DFT results

| crystal | symmetry | method | result |
|---|---|---|---|
| Zn5Ca | Cmcm | DFT (r2SCAN) | Zn 3d PDOS per atom integrated over occupied states 10; occupied Zn 3d band center relative to the Fermi level -7.63 eV |
| Sc2YLa | Fm-3m | DFT (r2SCAN) | Sc 3d PDOS per atom integrated over occupied states 1.6; occupied Sc 3d band center relative to the Fermi level -0.83 eV |
| AlZr4C2P | P-6m2 | DFT (r2SCAN) | Zr 4d PDOS per atom integrated over occupied states 2.9; Al 3p PDOS per atom integrated over occupied states 2.2; occupied Al 3p band center relative to the Fermi level -1.74 eV; C 2p PDOS per atom integrated over occupied states 3.3; occupied C 2p band center relative to the Fermi level -2.91 eV; P 3p PDOS per atom integrated over occupied states 3.8 |
| BeAg2Cl4 | I-42m | r2SCAN+rVV10 | Ag 4d PDOS per atom integrated over occupied states 9.9; DOS-weighted average of E − E_VBM over occupied Ag 4d states -1.74 eV; Cl 3p PDOS per atom integrated over occupied states 5.5; DOS-weighted average of E − E_VBM over occupied Cl 3p states -2.74 eV |
| FePd2Ag | R3m | DFT (r2SCAN) | Fe 3d PDOS per atom integrated over occupied states 6.5; occupied Fe 3d band center relative to the Fermi level -3.47 eV; Pd 4d PDOS per atom integrated over occupied states 9.4; occupied Pd 4d band center relative to the Fermi level -2.97 eV; Ag 4d PDOS per atom integrated over occupied states 9.9; occupied Ag 4d band center relative to the Fermi level -4.75 eV |
| MoLa2SiO8 | P21/c | DFT (r2SCAN) | La 5d PDOS per atom integrated over occupied states 1.1; DOS-weighted average of E − E_VBM over occupied La 5d states -2.98 eV; La 4f PDOS per atom integrated over occupied states 0.2; DOS-weighted average of E − E_VBM over occupied La 4f states -1.96 eV; Mo 4d PDOS per atom integrated over occupied states 3.4; DOS-weighted average of E − E_VBM over occupied Mo 4d states -4.65 eV |
| Ag3MnS4 | I-42m | DFT (r2SCAN) | Ag 4d PDOS per atom integrated over occupied states 9.7; occupied Ag 4d band center relative to the Fermi level -3.65 eV; Mn 3d PDOS per atom integrated over occupied states 5.4; occupied Mn 3d band center relative to the Fermi level -3.12 eV; S 3p PDOS per atom integrated over occupied states 4.8; occupied S 3p band center relative to the Fermi level -3.26 eV |
| ordered LaSe0.2S0.8 | Immm | r2SCAN+rVV10 | La 5d PDOS per atom integrated over occupied states 2.1; La 4f PDOS per atom integrated over occupied states 0.2; occupied La 4f band center relative to the Fermi level -2.40 eV; Se 4p PDOS per atom integrated over occupied states 4.4; occupied Se 4p band center relative to the Fermi level -4.45 eV; S 3p PDOS per atom integrated over occupied states 4.5 |
| U2Tl2Se5 | Cmce | r2SCAN+rVV10 | Se 4p PDOS per atom integrated over occupied states 4.4; DOS-weighted average of E − E_VBM over occupied Se 4p states -2.53 eV |
| K5Nb(CN)8 | I-4 | DFT (r2SCAN) | N 2p PDOS per atom integrated over occupied states 3.7; DOS-weighted average of E − E_VBM over occupied N 2p states -4.74 eV |
| NbAlBa2O6 | R-3m | DFT (r2SCAN) | Ba 5p PDOS per atom integrated over occupied states 5.9; DOS-weighted average of E − E_VBM over occupied Ba 5p states -10.66 eV; Al 3p PDOS per atom integrated over occupied states 0.6; DOS-weighted average of E − E_VBM over occupied Al 3p states -3.87 eV; Nb 4d PDOS per atom integrated over occupied states 2.7; DOS-weighted average of E − E_VBM over occupied Nb 4d states -3.80 eV |
| NbPd2Ge3 | Pmc21 | DFT (r2SCAN) | Ge 4p PDOS per atom integrated over occupied states 2.6; occupied Ge 4p band center relative to the Fermi level -3.29 eV |
| In3Cu3Y2Gd | Amm2 | DFT (r2SCAN) | Cu 3d PDOS per atom integrated over occupied states 9.7; occupied Cu 3d band center relative to the Fermi level -3.27 eV; In 5s PDOS per atom integrated over occupied states 1.2; occupied In 5s band center relative to the Fermi level -5.88 eV; In 5p PDOS per atom integrated over occupied states 2.5; occupied In 5p band center relative to the Fermi level -2.44 eV |
| InPt | P63/mmc | DFT (r2SCAN) | Pt 5d PDOS per atom integrated over occupied states 9.0; occupied Pt 5d band center relative to the Fermi level -3.17 eV; In 5s PDOS per atom integrated over occupied states 1.2; occupied In 5s band center relative to the Fermi level -5.62 eV; In 5p PDOS per atom integrated over occupied states 1.8; occupied In 5p band center relative to the Fermi level -3.68 eV |
| Ru2Ba2Ge2C | C2/m | DFT (r2SCAN) | Ba 5p PDOS per atom integrated over occupied states 6.0; occupied Ba 5p band center relative to the Fermi level -13.56 eV; Ru 4d PDOS per atom integrated over occupied states 7.4; occupied Ru 4d band center relative to the Fermi level -2.67 eV; Ge 4s PDOS per atom integrated over occupied states 1.6; occupied Ge 4s band center relative to the Fermi level -8.51 eV |
| LiMnPO5H | P-1 | r2SCAN+U | O 2p PDOS per atom integrated over occupied states 5.1; DOS-weighted average of E − E_VBM over occupied O 2p states -3.70 eV |
| Na4Ag3BaF12 | Im-3 | DFT (r2SCAN) | Ag 4d PDOS per atom integrated over occupied states 9.3; DOS-weighted average of E − E_VBM over occupied Ag 4d states -2.53 eV; Ba 5p PDOS per atom integrated over occupied states 5.9; DOS-weighted average of E − E_VBM over occupied Ba 5p states -10.21 eV; F 2p PDOS per atom integrated over occupied states 5.7; DOS-weighted average of E − E_VBM over occupied F 2p states -2.74 eV |
| InPtPdY | P-3m1 | DFT (r2SCAN) | In 5s PDOS per atom integrated over occupied states 1.2; occupied In 5s band center relative to the Fermi level -6.11 eV; In 5p PDOS per atom integrated over occupied states 2.1; occupied In 5p band center relative to the Fermi level -3.11 eV |
| SnInSrBa | Amm2 | DFT (r2SCAN) | Sn 5s PDOS per atom integrated over occupied states 1.6; occupied Sn 5s band center relative to the Fermi level -6.80 eV; Sn 5p PDOS per atom integrated over occupied states 3.7; occupied Sn 5p band center relative to the Fermi level -1.40 eV |
| Eu2O2S | P-3m1 | DFT (r2SCAN) | Eu 5d PDOS per atom integrated over occupied states 1.4; occupied Eu 5d band center relative to the Fermi level -2.89 eV; Eu 4f PDOS per atom integrated over occupied states 6.3; occupied Eu 4f band center relative to the Fermi level -1.19 eV; O 2p PDOS per atom integrated over occupied states 4.8; occupied O 2p band center relative to the Fermi level -2.57 eV |
| C14H12O3 | P-1 | r2SCAN+rVV10 | C 2p PDOS per atom integrated over occupied states 2.8; DOS-weighted average of E − E_VBM over occupied C 2p states -4.71 eV; H 1s PDOS per atom integrated over occupied states 0.7; DOS-weighted average of E − E_VBM over occupied H 1s states -5.52 eV; O 2p PDOS per atom integrated over occupied states 4.6; DOS-weighted average of E − E_VBM over occupied O 2p states -4.34 eV |
| TiPdCu2Zn | P21/m | DFT (r2SCAN) | Ti 3d PDOS per atom integrated over occupied states 3.0; occupied Ti 3d band center relative to the Fermi level -2.34 eV; Pd 4d PDOS per atom integrated over occupied states 9.3; occupied Pd 4d band center relative to the Fermi level -3.87 eV; Cu 3d PDOS per atom integrated over occupied states 9.7; occupied Cu 3d band center relative to the Fermi level -3.49 eV |
| Ga2K2As2O | C2/m | DFT (r2SCAN) | As 4s PDOS per atom integrated over occupied states 1.6; DOS-weighted average of E − E_VBM over occupied As 4s states -9.87 eV; As 4p PDOS per atom integrated over occupied states 3.9; DOS-weighted average of E − E_VBM over occupied As 4p states -1.93 eV; O 2p PDOS per atom integrated over occupied states 5.1; DOS-weighted average of E − E_VBM over occupied O 2p states -3.61 eV |
| Sc10Sb3Te3 | P-62m | DFT (r2SCAN) | Sc 3d PDOS per atom integrated over occupied states 2.1; occupied Sc 3d band center relative to the Fermi level -1.73 eV; Sb 5s PDOS per atom integrated over occupied states 1.5; occupied Sb 5s band center relative to the Fermi level -10.34 eV; Sb 5p PDOS per atom integrated over occupied states 4.0; occupied Sb 5p band center relative to the Fermi level -3.51 eV |